crystal  space group  case  theory  electron effective mass m* [m0]
GeSiN2O  P21  -2.4% biaxial strain in the (001) plane  LDA  0.44